Calculated properties

| crystal | case | theory | remark | ¹¹⁵In nuclear quadrupole coupling constant (C_Q) [MHz] |
|---|---|---|---|---|
| reduced-density amorphous InGaZnO4 (ρ = 4.75 g cm⁻³) | In atom (bonded to 5 O at 2.04 to 2.23 Å) (the lower in coupling of 2 such), defect-free, quenched sample 8 | r²SCAN with semicore states | such values missed their lab check, which had only other elements; a learned potential made the glass | -328 |